Simulation summary

formula, symmetry, method, computed band gap [eV]
rhombohedral ScIn₃Se₆, "R3, No. 146", DD-RSH-CAM with spin-orbit coupling, 1.35